DFT results

gas-phase oxidative addition Ru(cod)(CO)2 + H2O → RuH(cod)(OH)(CO)2, cod: 1,5-cyclooctadiene
functional: ωB97X-D3(BJ)
q_Hirshfeld(Ru) in the product: 0.32 e

gallium nitride, S_N–V_Ga center, charge -1, spin 1/2, about C1 symmetry, nucleus: N with 4 Ga at 1.95 to 1.96 Å, 2.97 Å from the atom with the most spin
functional: PBEsol on HSE06 geometries
isotropic part of the nitrogen-14 hyperfine tensor: 3.43 MHz
¹⁴N anisotropic hyperfine constant b (A∥ = a + 2b): 1.95 MHz
¹⁴N nuclear quadrupole coupling constant: -0.12 MHz
∫(ρ↑ − ρ↓) dV over the atom's Voronoi cell: 0.036 electrons